Computed values

We ran ωB97M-V//ωB97X-D3(BJ) on the gas-phase oxidative addition of H2O to RuCl2(CO)2 to form RuH(OH)Cl2(CO)2 (remark: this method missed its lab check on transition metals' reaction enthalpies) and found that its reaction enthalpy at 298 K is 93.9 kJ/mol, its Gibbs energy of reaction at 100 °C and 1 bar is 149.4 kJ/mol, its Gibbs energy of reaction at 200 °C and 1 bar is 164.0 kJ/mol, its Gibbs energy of reaction at 300 °C and 1 bar is 178.5 kJ/mol and its Gibbs energy of reaction at 400 °C and 1 bar is 192.7 kJ/mol.
When the gas-phase ligand exchange TiH2CpCl + SiH4 → TiH3Cp + SiH3Cl is calculated with PW6B95-D3(BJ)//ωB97X-D3(BJ) (remark: not checked against measurements), the reaction enthalpy at 298 K is 132.6 kJ/mol.